[HSE06] ferroelectric orthorhombic HfO2, Hf vacancy, charge -3, spin 1/2, about C1 symmetry (remark: this charge is never the stable one; the electron may be partly the host's own): net spin on all the Hf atoms = -0.02 electrons, net spin on all the O atoms = 1.02 electrons